Crystal	System	Functional	Remark	ΔE_ZPE, adsorbed reactant to TS [eV]	ZPE(TS) − ZPE(separated reactants) [eV]
α-cristobalite SiO2(101) with 4.9 NH2 per nm²	etch step (*O)3Si(NH2) + HF(g) → (*O)2SiF(NH2) + *OH (HF breaking the Si-O back bond), 1.63 nm² cell	r2SCAN+rVV10	the saddle covers only a later part of the step; the surface is metastable, as it has a lower form	0.05	0.12